First-principles data

1. Fe2Co3Ni3 (space group P-4m2), Al substituting for Co (next to 4 Co, 4 Fe and 4 Ni), 8.33% Al: PBEsol density of states within about 0.4 eV of the Fermi level 0.892 states/eV per atom, spin polarisation near the Fermi level -43.51 %, net spin moment of the cell 44.22 μB, largest spin moment on one atom 2.668 μB
2. W2C (space group Pbcn), (001) surface, 7.8 Å film: SevenNet-0 (machine-learned potential) surface energy 3.97 J/m2